Calculated properties

V2Sn (I4/mmm, #139) by r2SCAN → lattice parameter a 3.254 Å, c lattice constant 8.880 Å, density 7.794 g/cm³, average nearest-neighbor distance 2.641 Å, closest atom–atom distance 2.567 Å
K2CdCl4 (C2/m, #12) by HSE06 → lattice parameter a 13.65 Å, unit-cell parameter b 4.058 Å, c lattice constant 8.274 Å, density 2.769 g/cm³, average nearest-neighbor distance 2.778 Å, lattice angle β of the conventional cell 119.6 degrees
AgAlS2 (R-3m, #166) by HSE06 → lattice parameter a 3.540 Å, c lattice constant 21.85 Å
TiS2, Cl replacing S in a sheet, on 1 of 24 sublattice sites by r2SCAN → lattice parameter a 3.425 Å, thickness d from the bottommost to the topmost atom 2.869 Å, doped-site bond distance d_avg, averaged over the 3 nearest neighbours 2.589 Å, ΔA_atom/A_atom 0.015 %
Be4SeTe3 (P-4m2), Bi substituting for Te (site 1 of 2), 1 in 24 by r2SCAN → lattice parameter a 3.914 Å, c lattice constant 11.11 Å, doped-site bond distance d_avg, averaged over the 4 nearest neighbours 2.472 Å, lattice volume change on a per-atom basis 0.166 %
YZr3Al8 (R3m, #160) by r2SCAN → lattice parameter a 5.361 Å, c lattice constant 26.33 Å
SrCu2O2 (I41/amd, #141), Rh replacing Cu, on 1 of 12 sublattice sites by HSE06 → lattice parameter a 5.516 Å, c lattice constant 9.781 Å, doped-site bond distance d_avg, averaged over the 2 nearest neighbours 2.011 Å, lattice volume change on a per-atom basis 0.523 %
BeCu2I4 (I-42m, #121), Zn replacing Cu, on 1 of 10 sublattice sites by r2SCAN → lattice parameter a 6.123 Å, c lattice constant 11.38 Å, doped-site bond distance d_avg, averaged over the 4 nearest neighbours 2.893 Å, lattice volume change on a per-atom basis 2.674 %